First-principles data

Crystal & Space group & System & Functional & Result \\
\hline
CdS2 & P-421m & - & r²SCAN & ΔH_f -0.40 eV atom⁻¹ \\
Zr₂YO₅Cl & P2₁/c & - & r²SCAN+rVV10 & rigidity modulus 55 GPa; elastic modulus (E) 137 GPa \\
Sb₂As₂Te₃ & P3̄m1 & - & r²SCAN+rVV10 & V/N 30.4 Å3/atom \\
Zn₂₀Si₂₀AsN₃₉ & P1 & neutral vacant zinc site & r²SCAN & vacancy-induced Δμ_tot 0.00 μ_B \\